- hydroxylated monoclinic HfO2 (-111) facet with 2.3 terminal OH and 2.3 μ-OH groups per nm², Cl atom (bonded to Hf of the surface; accepting an H bond from O) of reacted GeCl4 (split into Cl3Ge (on Hf and O) and Cl (on Hf)), coverage 0.76 per nm²: r2SCAN on r2SCAN+rVV10 geometries (remark: other products may be lower) ground-state Bader charge of Cl -0.70 e, final-state partial charge on Cl from Bader analysis, including the charge of the core hole 0.05 e, gain in QTAIM electron population of the adsorbate due to the core hole (exaggerates the charge transfer) 0.22